Simulation summary

| crystal | space group | system | theory | remark | surface energy [J/m²] |
|---|---|---|---|---|---|
| CsCl-type AlRu | - | (110) face, 8.5 Å film | r2SCAN+D3(BJ)+SOC | doubtful: it includes the strain energy of another functional's geometry | 2.8 |
| Zr2MgO5 | Cmcm | (001) face, 5.2 Å film | PBE | doubtful: it includes the strain energy of another functional's geometry | 1.5 |
| CrTi2Si6 | C222 | (001) face, 19.3 Å film | PBEsol | doubtful: it includes the strain energy of another functional's geometry | 2.2 |
| ordered Ge0.5Si0.5O2 | Cmmm | (010) face, 12.2 Å film | rigid-ion Morse (force field) | - | 1.9 |